Computed values

DFT-PBEsol run on Cl replacing Cu at the Σ5 [001](310) symmetrical tilt boundary of fcc Cu, Cl boundary coverage Γ = 1/(0.20 nm²), extension normal to the boundary at 0 K with the in-plane lattice clamped, bicrystal with 40 sites, least width 3.6 Å and 12 Å between adjacent boundaries (remark: not checked against measurements; the boundary with Cl rearranged before its highest stress) finished: relative change in theoretical tensile strength from the clean GB = -37.6 %
RPBE run on Zr substituting for Ni at the Σ5 (210)[001] symmetric tilt grain boundary in CsCl-type NiAl, one Zr atom per 0.37 nm² of boundary, pulled along its normal at 0 K with the lateral lattice held, 88-site bicrystal 5.7 Å across at its narrowest with boundaries 14 Å apart (remark: not checked against measurements; the boundary with Zr gave way in part first, so it may depend much on the loading steps) finished: relative change in theoretical tensile strength from the clean GB = -25.3 %